First-principles data

NH3 adsorbed on Mo(321) precovered with 1.2 PhEt per nm², 1.67 nm² cell, PhEt: ethylbenzene by rev-vdW-DF2 (remark: this method missed its lab check on clean surfaces; the clean surface's cell may differ in width) => change in adsorbate binding energy from the clean surface (positive = weakened, negative = strengthened) 0.18 eV
Ir(hfac)(CO)2 adsorbed on Ir(211) precovered with 1.1 hfac per nm², 1.82 nm² cell, hfac: hexafluoroacetylacetonate by rev-vdW-DF2 (remark: this method missed its lab check on clean surfaces; an adsorbed state may be short-lived) => change in adsorbate binding energy from the clean surface (positive = weakened, negative = strengthened) 0.28 eV
N₂O adsorbate on Rh(111) with an existing adlayer of 1.9 C5H4Me per nm², in-plane cell area 1.57 nm² by RPBE//rev-vdW-DF2 (remark: the same calculation in rev-vdW-DF2 missed its lab check on clean surfaces; the clean surface's cell may differ in width) => change in adsorbate binding energy from the clean surface (positive = weakened, negative = strengthened) -0.07 eV
Ru(cyclo[CH2CHCHCHCHCH]) adsorbed on Ru(10-15) precovered with 11.8 O per nm², 1.35 nm² cell by r2SCAN+rVV10//rev-vdW-DF2 (remark: the same calculation in rev-vdW-DF2 missed its lab check on clean surfaces; the layer rearranges into a higher form than its reference, and a lower one may exist; an adsorbate's ring lies on the surface, and has nearly left its metal; the search may have missed a lower arrangement of the layer; it binds differently on the clean surface) => change in adsorbate binding energy from the clean surface (positive = weakened, negative = strengthened) 1.63 eV
Si₂Cl₆ adsorbed on the Cl-precovered (6.8 nm⁻²), Co/Si-terminated CoSi(100) surface, in-plane cell area 1.17 nm² by rev-vdW-DF2 (remark: this method missed its lab check on clean surfaces; an adsorbed state may be short-lived; it binds differently on the clean surface) => change in adsorbate binding energy from the clean surface (positive = weakened, negative = strengthened) 1.28 eV